First-principles data

We ran rev-vdW-DF2 with spin-orbit coupling on a bilayer of GaSe-type Ga2SSe (S-Ga-Ga-Se from the bottom) on GaS in AbbA BaaB stacking (sites lettered from the bottom, anions in capitals, strained to a common lattice) (remark: not checked against measurements) and found that its E_VBM − E_vac (top-side vacuum, k at 0.14 of Γ→K) is -5.832 eV, its VBM weight on layer 1 from the bottom is 49 %, its VBM weight on layer 2 from the bottom is 51 %, its energy of the conduction band bottom at the zone centre with the top-side vacuum level set to zero is -3.990 eV, its wavefunction weight on layer 1 from the bottom at the conduction band edge E_c is 70 % and its wavefunction weight on layer 2 from the bottom at the conduction band edge E_c is 30 %.

When 2D TiOBr₂ (monolayer, NbOI₂ prototype) (relaxed from a polar start) is calculated with PBEsol with spin-orbit coupling (remark: not checked against measurements), the E_VBM − E_vac (top-side vacuum, k at 0.09 of Γ→Y) is -6.647 eV and the energy of the conduction band bottom at the zone centre with the top-side vacuum level set to zero is -5.384 eV.

When an α-In₂Se₃-like In₂S₃ homobilayer in AbBcA BaCcB registry (bottom layer tetrahedral side down, top layer tetrahedral side up) (under a vertical pressure of 8 GPa, sites lettered from the bottom, anions in capitals) is calculated with r²SCAN+rVV10 (remark: not checked against measurements; a layer's own planes slip at some shifts, so it may keep its form only by symmetry), the E_VBM − E_vac (top-side vacuum, k at 0.39 of Γ→K) is -5.027 eV, the VBM weight on layer 1 from the bottom is 50 %, the VBM weight on layer 2 from the bottom is 50 %, the energy of the conduction band bottom at the zone centre with the top-side vacuum level set to zero is -4.120 eV, the wavefunction weight on layer 1 from the bottom at the conduction band edge E_c is 52 % and the wavefunction weight on layer 2 from the bottom at the conduction band edge E_c is 48 %.

When a parallel bilayer of CdCl2 on GaSe in AbbA CaB stacking (sites lettered from the bottom, anions in capitals, strained to a common lattice) is calculated with rev-vdW-DF2 (remark: not checked against measurements), the valence band edge referenced to the upper vacuum level is -5.928 eV and the conduction band edge E_c relative to the vacuum level on the upper side is -4.367 eV.